crystal	symmetry	case	theory	remark	additional thermal resistivity at 300 K [m K/kW]
beta-trisilicon tetranitride	P63/m	As_N defect, N(6h) site, q = +2, off-site As resembling a vacancy-interstitial pair, without phonon-electron scattering, defect concentration 1×10²⁰ cm⁻³, directionally averaged	HSE06 (partly with r2SCAN force constants) + T-matrix and Boltzmann transport	the same calculation in r2SCAN missed its lab check on dopants that give free carriers; the defect's scattering is probably a little low; this method makes the pure crystal's conductivity far too high	12